At the DD-PBE0 on HSE06 geometries level, Nb at the Zr position in monoclinic ZrO2 (P21/c, No. 14) (charge state -1, total spin 1, approximate point group C1) shows a combined contribution of all niobium atoms to the net spin magnetisation of 1.45 electrons, a combined contribution of all oxygen atoms to the net spin magnetisation of 0.41 electrons and a combined contribution of all zirconium atoms to the net spin magnetisation of 0.14 electrons.